{"compound": "organosilicate glass (SiCOH) with CH2 as a quarter of its bridges (modelled as Si32C16O48H32)", "system": "reaction Si-C + HF → Si-F + H-C of one molecule with one Si-C bond, at one 1.87 Å bond picked for a low product, with the attacked Si bonded to 2 O and 2 C, and the leaving C to 2 H and 2 Si at angles of 107°, 111° and 116° to the bond, with the molecule beside it, before it reacts", "method": "r2SCAN+rVV10", "remark": "the glass is a bond-switching model", "partial charge of the attacked silicon from Bader analysis [e]": 3.04, "AIM charge on the departing carbon atom [e]": -1.43, "Bader charge of the molecule-derived F [e]": -0.79, "QTAIM charge of the transferred H atom [e]": 0.74}
{"compound": "Ru(EtCp)2 adsorbed on 4H-SiC(0001), with one OH on each top Si atom", "system": "non-dissociative adsorption, θ = 1.02 nm⁻²", "method": "ωB97M-V//r2SCAN+rVV10", "remark": "not checked against measurements; an idealized termination", "E_slab+ads − E_slab − E_ads,free [eV]": -0.89}
{"compound": "amorphous HfO2 between TiN(001) electrodes", "system": "O atom (bonded to 3 Hf at 2.01 to 2.27 Å; 1.7 Å from the defect's centre; 3.5 Å into the amorphous HfO2 from the electrode's outer plane) at an O vacancy (2.0 Å into the amorphous HfO2 from the electrode's outer plane) in a stack", "method": "r2SCAN ΔSCF", "remark": "atoms' shifts narrowly missed their lab check; one small model of the interface; the stack has a lower, rebuilt form; the oxide's binding energies are probably too high", "O 1s core-electron binding energy (CEBE) from the Fermi level, with one-line calibration to experiment [eV]": 531.38}
{"compound": "aqueous cleavage of the Si-O bond of Si(CH2NH2)(OH)2-OSiH3 (a cluster model of a low-k film or a silane's monolayer) by F⁻", "system": "with 3 extra explicit water molecules and 1 M etchant, via an associative route other than the lowest route identified", "method": "PBE0-D3(BJ)/SMD//B3LYP-D4", "remark": "this method missed its lab check", "Δ‡G at 25 °C (greatest increase from the reactants or any preceding local minimum) [kJ mol⁻¹]": 52.5}
{"compound": "amorphous-phase SiO2", "system": "one HF molecule, at the migration bottleneck of one glass model, inside a ring with 9 Si and 9 O members, centred 2.19 Å from the nearest atom before gas insertion, tightest contact 1.76 Å from guest H to host O", "method": "transition-state theory on r2SCAN+rVV10", "remark": "not checked against measurements; a learned potential made the glass; may hold only below about 10^4 Pa; uncertain by an order of magnitude or more; a real film may be far more permeable", "cell-specific log10 permeability (mol/(m s Pa), dilute gas, T = 25 °C)": -17.1}
{"compound": "near-interfacial Si DB (three back bonds to C) with added F in a stack of SiO2 on (11-20)-face 4H-SiC", "system": "0.8 Å from interface 1, 4H-SiC side", "method": "r2SCAN", "remark": "one site in one model; one charge is only metastable; a lower structure may be missing; the same calculation in HSE06 missed its lab check", "+2/+1 trap level above the valence band edge of 4H-SiC [eV]": -0.28}
{"compound": "wurtzite AlN with Ca on 16.7% of the cation sites and Si on 16.7% of the cation sites", "system": "(0001) film at -1% biaxial strain, one quasi-random Al32Ca8Si8N48 cell", "method": "LDA", "remark": "not checked against measurements", "a [Å]": 3.130, "lattice constant c [Å]": 5.072}
{"compound": "an O vacancy with added 2 F near the interface of amorphous Al2O3 on amorphous SiO2", "system": "0.6 Å into the amorphous Al2O3 from interface 1", "method": "r2SCAN", "remark": "one site in one model; not checked against measurements", "E_b relative to 2 free F atoms (positive if bound), at fixed charge q = 0 [eV]": 10.92, "binding energy against dissociation into 2 free F atoms (positive = bound), at E_F = E_V + E_g/2 of amorphous Al2O3 [eV]": 10.92, "E_bind(2 F) referenced to free atoms, positive for binding, at E_F = E_C of a-Al2O3 [eV]": 10.92}
{"compound": "I⁻ + SiH dissociation channel of isolated SiHI⁻", "method": "ωB97M-V//ωB97X-D3(BJ)", "remark": "not checked against measurements", "energy of dissociation at 0 K [eV]": 1.46}
{"compound": "the reaction CH3C(CH2)N* → CH3C(CH)N* + H* on Mo(110)", "method": "rev-vdW-DF2", "C-H separation at the saddle point for the dissociating bond [Å]": 1.56, "modulus of the imaginary harmonic frequency of the transition structure on a rigid slab [cm^-1]": 1045, "q_Bader(ads) at the TS [e]": -1.41, "ZPE difference between transition state and initial state [eV]": -0.13}
{"compound": "magnesium-doped wurtzite ZnO (66.7% of cation sites)", "system": "(0001) film, in-plane biaxial strain -3%, a single quasi-random Mg32Zn16O48 configuration, best (lowest) unconstrained path found for reversing P in 48 f.u.", "method": "LDA", "remark": "not checked against measurements", "switching barrier E_b [meV per formula unit]": 70.3}
{"compound": "C", "space_group": "Fd-3m", "system": "interstitial Co, in the lowest form on its migration path", "method": "HSE06", "remark": "a rival form or path lies close; the same calculation in r2SCAN missed its lab check", "isotropic elastic dipole in charge state +1 with the Fermi level at the VBM (positive for lattice expansion) [eV]": 40.0}
{"compound": "clean Co(0001)", "system": "reaction HfCp(NMe2)3 → C11H22HfN3* + H* (by C-H scission; HfCp(NMe2)3 = (cyclopentadienyl)tris(dimethylamido)hafnium), 0.84 nm² surface unit cell, gas-phase pressure of 10 Pa", "method": "transition-state theory on r2SCAN+rVV10", "remark": "this method missed its lab check on sticking probabilities; assumes that the H is carried off; crowded by its periodic images", "lg(r_net / s⁻¹) per site, competing pathways excluded, T = 150 °C": 4.1, "lg(r_net / s⁻¹) per site, competing pathways excluded, T = 250 °C": 4.1, "lg(r_net / s⁻¹) per site, competing pathways excluded, T = 350 °C": 4.0, "lg(r_net / s⁻¹) per site, competing pathways excluded, T = 450 °C": 4.0}
{"compound": "Si-O bond-breaking step in wet etching of SiO2 (modeled by the Si(OH)2F-OSi(OH)3 cluster) by liquid water", "system": "neat H₂O, associative path, 3 added explicit H₂O", "method": "PBE0-D3(BJ)/SMD//B3LYP-D4", "remark": "this method missed its lab check; the change with temperature is unreliable", "log10(k_Eyring/s⁻¹) per bond at 80 °C in pure water": 3.9, "log10(k_Eyring/s⁻¹) per bond at 160 °C in pure water": 3.7}
{"compound": "one Pb atom on free-standing monolayer h-BN with a V_B + 3 O complex (single B vacancy, 3 rim atoms replaced by O)", "system": "as adsorbed, periodic sheet model with 71 atoms", "method": "r2SCAN+rVV10", "highest occupied molecular orbital (HOMO) energy with respect to the vacuum on the atom's side of the sheet [eV]": -3.69, "E_LUMO − E_vac (atom side) [eV]": -2.39}
{"compound": "gaseous CoCl2(OMe2)⁺", "system": "quintet, cation of: dichloro(dimethyl ether)cobalt", "method": "ωB97X-D3(BJ)", "energy of zero-point vibrations [eV]": 2.320}
{"compound": "reaction Zr(N(CH3)2)4* → Zr(N(CH3)2)3* + N(CH3)2* on Si-terminated ZrSi2(021) (axes c < a < b)", "method": "optB88-vdW//rev-vdW-DF2", "remark": "the same calculation in rev-vdW-DF2 missed its lab check", "activation barrier relative to the adsorbed reactant [eV]": 0.33, "apparent activation energy relative to the gas-phase reactant [eV]": -2.02}
{"compound": "La–Gd co-doped polar o-phase Hf0.5Zr0.5O2 (Pca2_1) with La on 3.12% and Gd on 3.12% of cation sites, compensated by vacancies on 1.56% of O sites", "system": "stress-free, one Hf15Zr15LaGdO63 SQS, monodomain, 1 = long axis, 3 = polarization direction with fluorite as the nonpolar reference", "method": "HSE06", "remark": "not checked against measurements", "stiffness tensor element c11 [GPa]": 346, "stiffness tensor element c22 [GPa]": 381, "stiffness tensor element c33 [GPa]": 382, "stiffness tensor element c23 [GPa]": 123, "stiffness tensor element c13 [GPa]": 102, "stiffness tensor element c12 [GPa]": 133}
{"compound": "aqueous complex formation ([Co(H2O)6]^2+ + C3H6NO2^- = [Co(C3H6NO2)(H2O)4]^+ + 2 H2O)", "system": "ligand, in any protonation state: β-alaninate", "method": "ωB97M-V/C-PCM//B3LYP-D4 with no outer waters", "remark": "the same calculation in ωB97M-V/SMD missed its lab check", "log10 of the complex formation constant at 25 °C": 17.2}
{"compound": "Ru2Si", "space_group": "Pnma", "system": "Ru-Si divacancy", "method": "RPBE", "remark": "the same calculation in r2SCAN missed its lab check on diffusion in compounds; its lowest form is 2 × Ru vacancy plus Ru on Si's site; a lower path may exist", "E_TS for migration along [010], with the unreconstructed defect as the energy zero [eV]": 1.40, "c-axis migration barrier [eV]": 1.92, "Q∥c (formation plus migration), stoichiometric crystal at 300 °C [eV]": 5.16, "E_m (∥ c) from the lowest metastable minimum on the path [eV]": 1.54, "energy of the saddle point for c-axis diffusion above the unreconstructed defect configuration [eV]": 1.45}
{"compound": "Nb(110) with its terrace covered by 0.8 F per nm²", "system": "etch step *NbF + *F → NbF2(g) (the Nb is an adatom, and takes F from the terrace), 1.23 nm^2 surface supercell", "method": "RPBE//r2SCAN+rVV10", "remark": "not checked against measurements; the open-shell product is less sure", "overall reaction energy to the desorbed products [eV]": 3.05, "product desorption energy [eV]": 3.54}
{"compound": "single gas-phase pair of neutral Al and Au atoms", "system": "minimum-energy electronic state among those found", "method": "scalar-relativistic r2SCAN", "gap from the lowest to the next electron configuration found with the atoms 1.5 Å apart [eV]": 0.90}
{"compound": "beta-Si3N4", "space_group": "P63/m", "system": "Zr on Si's site, neutral, 1e20 defects/cm³, averaged over directions", "method": "PBEsol (partly with r2SCAN force constants) + T-matrix and Boltzmann transport", "remark": "the same calculation in r2SCAN missed its lab check; may not be converged in the phonon mesh; this method makes the pure crystal's conductivity far too high", "lattice thermal conductivity (T = 300 K, boundary mean free path Λ_b = 20 nm) [W/(m·K)]": 15.7, "lattice thermal conductivity (T = 300 K, boundary mean free path Λ_b = 100 nm) [W/(m·K)]": 26.6, "lattice thermal conductivity (T = 300 K, boundary mean free path Λ_b = 1000 nm) [W/(m·K)]": 39.1}
{"compound": "gaseous Pt(CH3O)Cl(CO)2", "method": "ωB97X-D3(BJ)", "μ [D]": 3.74}
{"compound": "amorphous InGaZnO4 (cooled at 3 K/ps)", "system": "Ga atom (bonded to 4 O; 3.13 Å from the defect) at interstitial H (charge -1; as H on metal; nearest metals Zn at 1.7 Å, Zn at 1.9 Å, In at 2.2 Å, Ga at 2.7 Å and Ga at 3.1 Å)", "method": "LAK on r2SCAN geometries", "remark": "such values missed their lab check; a learned potential made the glass; usually not the lowest form at this charge; includes a lasting rearrangement of the glass", "⁷¹Ga QCC (C_Q) [MHz]": 14.1}
{"compound": "CH3CCH(a) → CH3CC(a) + H(a) on the Si-terminated (110) face of Mo5Si3", "method": "harmonic transition-state theory on rev-vdW-DF2", "remark": "this method missed its lab check on barriers", "log10 of the forward rate coefficient in s⁻¹ at 200 °C": -0.8, "log10 of the forward rate coefficient in s⁻¹ at 300 °C": 1.8, "log10 of the forward rate coefficient in s⁻¹ at 400 °C": 3.6, "base-10 logarithm of the per-site reverse rate constant in s⁻¹ at 300 °C and unit coverages": 2.6, "log₁₀ of the surface reaction probability per collision from the gas phase at 300 °C": 0.0}
{"compound": "gas-phase ion-pair formation e⁻ + Hf(OiPr)2 → Hf(OiPr)⁺ + OiPr⁻ + e⁻", "method": "r2SCAN-D4//ωB97X-D3(BJ)", "remark": "not checked against measurements", "reaction threshold energy from thermochemistry at 0 K [eV]": 9.19}
{"compound": "corundum (aluminum oxide)", "system": "Mg incorporated on the Al sublattice (MgAl), charge 0, spin 1/2, about C1 symmetry, nucleus: Al with 6 O at 1.83 to 2.05 Å, 2.05 Å from the atom with the most spin", "method": "r2SCAN on HSE06 geometries", "²⁷Al C_Q [MHz]": 2.89, "Voronoi spin population of the atom [electrons]": -0.005}
{"compound": "the gas-phase dissociation RuI(CO) → Ru(CO) + I", "method": "B2GP-PLYP-D3(BJ)//ωB97X-D3(BJ)", "remark": "not checked against measurements; includes a large, rough spin-orbit shift; a ground state's spin is unsure", "BDE at 0 K [eV]": 2.39}
{"compound": "Al(iPr-amd)(C2H5) adsorbed on Al-terminated θ-CuAl2(001)", "system": "iPr-amd: N,N'-diisopropylacetamidinate", "method": "RPBE//rev-vdW-DF2", "remark": "the same calculation in rev-vdW-DF2 missed its lab check", "ΔE_f [Al(s), CH4(g), NH3(g), H2(g) reference] [eV]": 9.70}
{"compound": "O_i defect in amorphous In-Zn oxide, cation ratio In:Zn = 1:1", "system": "charge 0, as a peroxide ion, with O bonded to Zn at 2.12 Å, In at 2.19 Å, and O bonded to In at 2.25 Å, In at 2.34 Å, In at 2.55 Å", "method": "r2SCAN", "remark": "a learned potential made the glass", "bond length d(O-O) [Å]": 1.483, "ω_max of the defect (harmonic, host fixed) [cm^-1]": 883, "mean Bader atomic charge Q_B of the specified O atoms [e]": -0.71}
{"compound": "Mg on W's site in free-standing monolayer 2H-WSe2", "method": "dielectric-dependent range-separated hybrid r2SCAN", "remark": "such values missed their lab check", "(-1/-2) thermodynamic transition level above the valence band edge [eV]": 2.30, "(-1/-2) thermodynamic transition level below the conduction band edge [eV]": 0.27, "absolute (-1/-2) transition level (vacuum level = 0) [eV]": -3.46}